Simulation summary

formula	symmetry	case	functional	remark	result
amorphous InGaZnO4	-	Ga atom (neighbours O at 1.88, 1.90, 1.96 and 2.00 Å; H at 1.68 Å; nearest metal In at 2.95 Å; 1.68 Å from the defect) at an O vacancy holding two H (charge +2; as one H on metal and a hydroxyl; the missing O was bonded to 2 In, 1 Ga and 1 Zn; nearest metals Ga at 2.0 Å, In at 2.2 Å, Zn at 2.5 Å, In at 2.5 Å and Zn at 3.2 Å)	HSE06 on r2SCAN geometries	such values missed their lab check; a learned potential made the glass	⁷¹Ga NMR quadrupolar coupling parameter C_Q -9.2 MHz; asymmetry parameter of the nuclear quadrupole interaction 0.67
5-layer stack of WS2 in AbA BcB CaC BcB AbA stacking	-	site order: bottom to top, uppercase = anion	rev-vdW-DF2	not checked against measurements	in-plane lattice parameter a constrained to the monolayer value 3.170 Å; interlayer binding energy per interface 22.55 meV/Å^2; electrostatic potential difference (vacuum above minus vacuum below) 0.0 mV; perpendicular 2D polarization P_⊥ (positive from bottom to top) 0.000 pC/m
a free-standing (010) film of 6 cation layers cut from monoclinic (P21/c) HfO2	-	2×1 cell, bare	r2SCAN on r2SCAN+rVV10 geometries	not checked against measurements	surface energy (mean of both faces) 1.6 J m⁻²; relative energy with the bulk monoclinic (P21/c) phase set to zero 428.4 meV per cation; magnitude of the vacuum-level offset between the two faces 0.00 eV
gas-phase dissociation GeH3Me → GeH2Me + H	-	-	r2SCAN-D4//ωB97X-D3(BJ)	not checked against measurements	energy required to break the bond at T = 0 K 3.48 eV
HfF4(100) with one added HfF4 unit	-	reaction HfI* + 3 F* → HfF3I(g) at the added Hf atom (originally bonded to 6 F), 1.52 nm² cell	HSE06-D3(BJ)//r2SCAN+rVV10	not checked against measurements	desorption energy (E_des) of the etch product 1.79 eV
LuCd2	P6/mmm, #191	-	PBEsol + Boltzmann transport	the same calculation in r2SCAN missed its lab check; the phonons aren't converged; the lattice has imaginary phonons at 295 K in one or more functionals	phonon-limited electron mean free path at 295 K along the a axis, calculated as ρλ divided by the phonon-limited resistivity 7.59 nm; phonon-limited electron mean free path at 295 K along the c axis, calculated as ρλ divided by the phonon-limited resistivity 5.51 nm; current-weighted electron MFP along a at 295 K 8.11 nm; λ_e along c (current-weighted, T = 295 K) 6.00 nm
zinc-blende indium(III) arsenide	F-43m, #216	phosphorus-for-indium substitution, defect charge +2, carrier-phonon scattering not included	HSE06 (partly with r2SCAN force constants) + T-matrix and Boltzmann transport	the same calculation in r2SCAN missed its lab check on dopants that give free carriers; the defect's scattering is probably a little low	lattice thermal conductivity κ_L (300 K, 1e17 defects/cm³) 27.2 W m-1 K-1; κ_L at 300 K with 1 × 10¹⁸ defects/cm³ 27.0 W m-1 K-1; lattice heat conductivity for 1 × 10¹⁹ defects per cubic centimeter at 300 K 25.4 W m-1 K-1; κ_latt(300 K) at a defect concentration of 1×10²⁰ cm⁻³ 18.3 W m-1 K-1; 300 K lattice thermal conductivity at a defect density of 1E21 cm-3 8.76 W m-1 K-1
β-Si3N4 (0001) slab with 6.0 surface NH2 and 6.0 surface NH per square nanometer	-	etch step (*N)2(*NH)Si(NH2) + HBr(g) → (*N)2(*NH)SiBr + NH3(g) (HBr replacing NH2), periodic surface cell, 1.50 nm² in area	ωB97M-V//r2SCAN+rVV10 with a CCSD(T) cluster correction	r2SCAN+rVV10 missed its lab check on barriers; a higher saddle may lie on the way; the saddle covers only a later part of the step; the saddle covers only part of the step	reverse barrier height referenced to the adsorbed products 1.61 eV
clean TiN(100)	-	reaction IMe → C5H7N2* + H* (by C-H scission, on the surface's metal atoms; IMe = 1,3-dimethylimidazol-2-ylidene), 1.16 nm² of surface per supercell	r2SCAN+rVV10	this method missed its lab check on barriers	activation energy from the adsorbed state 1.51 eV; E_TS relative to the separated reactants -0.07 eV
clean ruthenium (0001) surface	-	reaction CCTBA → Co2(CO)6* + C6H10* (CCTBA = dicobalt hexacarbonyl tert-butylacetylene), 1.01 nm² of surface per supercell	optB88-vdW//r2SCAN+rVV10	not checked against measurements; other bonds change too	reaction energy with the products still adsorbed and the surface annealed, referenced to the separated reactants -6.28 eV
SiMe3(NHSiMe3) adsorbed on α-cristobalite SiO2(101) with 4.9 Si-CH3 per nm²	-	coverage 0.61 per nm², intact	HSE06-D3//r2SCAN+rVV10	not checked against measurements	adsorption energy, negative when adsorption is favourable -0.59 eV
AlCl2 adsorbate on Co(0001)	-	-	RPBE//rev-vdW-DF2	the same calculation in rev-vdW-DF2 missed its lab check; some starts fell apart, so it may be short-lived	energy of formation from Al(s), HCl(g) and H2(g) -2.70 eV